Calculated properties

At the rev-vdW-DF2 level, Mg2ZnPd(1 1 0) in Fm-3m (4.6 Å film) shows a calculated Eg of 0.0 eV. At the SevenNet-l3i5 (machine-learned potential) level, a neutral oxygen vacancy defect (site 2 of 8) in InGa3GeO8 in P1 (26-atom cell, from the pure elements) shows an E_f of 4.2 eV. At the PBE level, magnesium germanium nitride in P3m1 shows a calculated HOMO-LUMO gap of 0.179 eV. At the PBE+D3(BJ) level, PbTiCl6 in R3 shows an average volume per atom of 27 Å³/atom. According to PET-OMat-S (machine-learned potential), CuInSSe in Cc (remark: without LO-TO splitting) has a highest-frequency Γ mode without LO–TO splitting of 285 1/cm. At the PBEsol level, BSbO4(1 1 0) in I4_1/amd (6.7 Å film) shows an ionization potential of 8.1 eV. When K (Im-3m) is measured, the density is 0.862 g/cm³ (at STP). At the PBEsol level, potassium in Im-3m shows a crystal density of 0.918 g/cm³. According to PBE+D3(BJ), a neutral sulfur vacancy defect (site 3 of 4) in ordered Hf0.5Zr0.5S2 in P-3m1 (36-atom cell) has an average outward movement of the atoms coordinating the defect site of 0.310 Å and a maximum atomic displacement in the host lattice of 0.330 Å. According to LDA, NiCu3(11-20) in R-3m (6.2 Å film) has a ⟨dNN⟩ of 2.381 Å, a separation of the film's two opposite outermost atomic planes of 4.832 Å and a separation of the closest pair of atoms of 2.291 Å. At the MACE-MPA-0+D3(BJ) (machine-learned potential) level, MgTiN2(0 0 1) in Pnma (7.1 Å film) shows a γ_surf of 2.1 J m-2. According to SevenNet-0 (machine-learned potential), K2Na3Ag3Se4 in Cm has a modulus of rigidity (Hill average) of 8.99 GPa, an isotropic Young's modulus in the Voigt–Reuss–Hill (VRH) scheme of 23.37 GPa and a maximum phonon frequency at Γ (simulation cell) of 230.2 1/cm. At the LDA level, a neutral tellurium vacancy defect (site 2 of 6) in BiSb3Te6 in P1 (30-atom cell, from the pure elements) (remark: doubtful: it includes the strain energy of another functional's geometry) shows an E_f of 1.6 eV. At the MEAM (force field) level, CoCu in C2/m shows an average volume per atom of 12 Å³/atom. According to LDA, the (0001) surface of MgAl2 in P-3m1 (21.5 Å film) has an average DOS within approximately ±0.2 eV of the Fermi level of 0.428 states/eV per atom. According to PBEsol, Rb2O6IBr in R3m has a mh* (harmonic average over directions) of 1.319 m0, a modulus of rigidity (Hill average) of 14.60 GPa, an isotropic Young's modulus in the Voigt–Reuss–Hill (VRH) scheme of 35.72 GPa, an elastic stiffness constant C11 of 46.23 GPa, an elastic stiffness constant C12 of 13.62 GPa and an elastic stiffness constant C13 of 12.36 GPa. According to PBEsol+D3, RbAuBr3 in C2/m has a calculated Eg of 0.6 eV.